Calculated properties

With rev-vdW-DF2, we obtain for the reaction Ru(Me-amd)2(CO)2* → Ru(CH3NC(CH3)NCH2)(Me-amd)(CO)2* + H* on Ru/Si-terminated CsCl-type RuSi(110) (Me-amd: N,N'-dimethylacetamidinate) (remark: the barrier may be too low, as DFT didn't follow the whole path) a C-H distance in the transition state (breaking bond) of 1.75 Å, a magnitude of the transition state's imaginary frequency (rigid slab) of 619 cm-1, a net Bader charge on the adsorbate in the transition state of -0.91 e and a zero-point correction to the forward barrier of -0.21 eV. Calculations on the reaction Co(tmeda)* + O* → Co(CH3N(CH3)CH2CHN(CH3)CH3)* + OH* on Co(0001) (tmeda: tetramethylethylenediamine) with rev-vdW-DF2 yield a C-H distance in the transition state (breaking bond) of 1.66 Å, a H-O distance in the transition state (forming bond) of 1.13 Å, a magnitude of the transition state's imaginary frequency (rigid slab) of 653 cm-1, a net Bader charge on the adsorbate in the transition state of -0.39 e and a zero-point correction to the forward barrier of -0.19 eV. With rev-vdW-DF2, we obtain for the reaction Rh(CH2CHCH2)(CO)2* → Rh(CH2CCH2)(CO)2* + H* on Si-terminated MnP-type RhSi(011) (axes b < a < c) precovered with 7.6 I per nm² (1.58 nm² surface supercell) a C-H distance in the transition state (breaking bond) of 1.96 Å, a magnitude of the transition state's imaginary frequency (rigid slab) of 459 cm-1, a net Bader charge on the adsorbate in the transition state of -0.48 e and a zero-point correction to the forward barrier of -0.24 eV. Calculations on CH3CHCH* → CH2CHCH* + H* on the Ni/Si-terminated NiSi(010) surface (lattice parameters b < a < c) with rev-vdW-DF2 yield a C-H distance in the transition state (breaking bond) of 1.51 Å, a magnitude of the transition state's imaginary frequency (rigid slab) of 881 cm-1, a net Bader charge on the adsorbate in the transition state of -1.28 e and a zero-point correction to the forward barrier of -0.12 eV. With rev-vdW-DF2, we obtain for the reaction Mo(CH2CHCH2)Cp(CO)2* → Mo(CH2CCH2)Cp(CO)2* + H* on Mo(321) precovered with 10.8 O per nm² (1.67 nm² cell) a C-H distance in the transition state (breaking bond) of 1.40 Å, a magnitude of the transition state's imaginary frequency (rigid slab) of 690 cm-1, a net Bader charge on the adsorbate in the transition state of 0.04 e and a zero-point correction to the forward barrier of -0.15 eV. With rev-vdW-DF2, we obtain for transfer of H from adsorbed Ir(Me-amd)(CO)2 to the surface, giving Ir(CH3NC(CH3)NCH2)(CO)2* and H*, on Ir(111) carrying 5.0 C2H5 per nm² (1.61 nm² cell, Me-amd: N,N'-dimethylacetamidinate) a C-H distance in the transition state (breaking bond) of 2.02 Å, a magnitude of the transition state's imaginary frequency (rigid slab) of 99 cm-1, a net Bader charge on the adsorbate in the transition state of 0.16 e and a zero-point correction to the forward barrier of -0.16 eV. With rev-vdW-DF2, we obtain for cod* -> cyclo[CH2CH2CHCHCH2CHCHCH]* + H* on rhodium (100) (cod: 1,5-cyclooctadiene) a C-H distance in the transition state (breaking bond) of 1.36 Å, a magnitude of the transition state's imaginary frequency (rigid slab) of 386 cm-1, a net Bader charge on the adsorbate in the transition state of -0.14 e and a zero-point correction to the forward barrier of -0.10 eV. Calculations on the reaction Ti(N(CH3)2)3(Cp)* → Ti(CH3NCH2)(N(CH3)2)2(Cp)* + H* on Si-terminated C54-TiSi2(111) precovered with 4.4 I per nm² (1.82 nm² surface supercell) with rev-vdW-DF2 yield a C-H distance in the transition state (breaking bond) of 1.59 Å, a magnitude of the transition state's imaginary frequency (rigid slab) of 512 cm-1, a net Bader charge on the adsorbate in the transition state of 0.10 e and a zero-point correction to the forward barrier of -0.09 eV. Calculations on the reaction Ni(CH2CHCH2)2* → Ni(CH2CHCH2)(CH2CHCH)* + H* on Si-terminated NiSi2(111) precovered with 5.2 I per nm² (1.15 nm² cell) with rev-vdW-DF2 yield a C-H distance in the transition state (breaking bond) of 1.67 Å, a magnitude of the transition state's imaginary frequency (rigid slab) of 570 cm-1, a net Bader charge on the adsorbate in the transition state of -1.69 e and a zero-point correction to the forward barrier of -0.21 eV. Calculations on the reaction Ni(CH2CHCH2)(Cp)* → Ni(CH2CHCH)(Cp)* + H* on Ni-terminated δ-Ni2Si(100) (axes b < a < c) precovered with 3.8 Cl per nm² (1.05 nm² cell) with rev-vdW-DF2 (remark: the barrier may be too high, as the path starts above the reactants' lowest state; the layer rearranges into a higher form than its reference, and a lower one may exist) yield a C-H distance in the transition state (breaking bond) of 1.65 Å, a magnitude of the transition state's imaginary frequency (rigid slab) of 361 cm-1, a net Bader charge on the adsorbate in the transition state of -0.35 e and a zero-point correction to the forward barrier of -0.16 eV. Calculations on the reaction CH3CH(CH3)NC(CH2)NC(CH3)CH3* → CH3CH(CH3)NC(CH2)NC(CH2)CH3* + H* on Al/Cu-terminated η2-CuAl(001) (axes b < c < a) with rev-vdW-DF2 (remark: the barrier may be far too high, as the path may not begin at the reactant's lowest pose) yield a C-H distance in the transition state (breaking bond) of 1.61 Å, a magnitude of the transition state's imaginary frequency (rigid slab) of 756 cm-1, a net Bader charge on the adsorbate in the transition state of -2.04 e and a zero-point correction to the forward barrier of -0.15 eV. Calculations on the dissociation of adsorbed CH3CH2I into adsorbed CH3CHI and H on Ru(0001) with 1.3 preadsorbed ethylbenzene molecules per nm² (1.59 nm² cell, PhEt: ethylbenzene) with rev-vdW-DF2 (remark: further bonds break past the saddle) yield a C-H distance in the transition state (breaking bond) of 1.43 Å, a magnitude of the transition state's imaginary frequency (rigid slab) of 885 cm-1, a net Bader charge on the adsorbate in the transition state of -0.14 e and a zero-point correction to the forward barrier of -0.17 eV. With rev-vdW-DF2, we obtain for CH3CCHC(ads) → CH2CCHC(ads) + H(ads) on Al/Cu-terminated θ-CuAl2(101) a C-H distance in the transition state (breaking bond) of 1.69 Å, a magnitude of the transition state's imaginary frequency (rigid slab) of 1049 cm-1, a net Bader charge on the adsorbate in the transition state of -2.88 e and a zero-point correction to the forward barrier of -0.17 eV. With rev-vdW-DF2, we obtain for C2H4* dissociation to CH2CH* + H* on the (110) face of Al-terminated D0₂₃ (ZrAl3-type) ZrAl3 a C-H distance in the transition state (breaking bond) of 1.57 Å, a magnitude of the transition state's imaginary frequency (rigid slab) of 602 cm-1, a net Bader charge on the adsorbate in the transition state of -1.51 e and a zero-point correction to the forward barrier of -0.16 eV. Calculations on *CH2C(O)CHCC → *CHC(O)CHCC + *H on the Al/Ru-terminated RuAl(110) facet with rev-vdW-DF2 yield a C-H distance in the transition state (breaking bond) of 1.52 Å, a magnitude of the transition state's imaginary frequency (rigid slab) of 896 cm-1, a net Bader charge on the adsorbate in the transition state of -2.27 e and a zero-point correction to the forward barrier of -0.16 eV. Calculations on *CH3CNH → *CH2CNH + *H over Pt(111) with rev-vdW-DF2 yield a C-H distance in the transition state (breaking bond) of 1.71 Å, a magnitude of the transition state's imaginary frequency (rigid slab) of 648 cm-1, a net Bader charge on the adsorbate in the transition state of -0.09 e and a zero-point correction to the forward barrier of -0.18 eV.